bare Ru(0001) slab, recoil ejection of Ru from the surface, outward impulse perpendicular to the surface on the uppermost Ru atom with 9 Ru–Ru bonds to the slab, recoil energy 8.643 eV, 0 K cell of area 0.76 nm², single simulation | r2SCAN molecular dynamics | maximum force opposing ejection of the Ru atom 2.91 eV/Å | ruthenium height increase Δh at peak force 1.64 Å | polar emission angle as the Ru comes clear of the surface 2 degrees | kinetic energy of Ru parallel to the surface at the moment of escape 0.00 eV | substrate kinetic energy as the ruthenium atom escapes from the surface 0.15 eV | max. displacement in the slab as the Ru gets clear 0.13 Å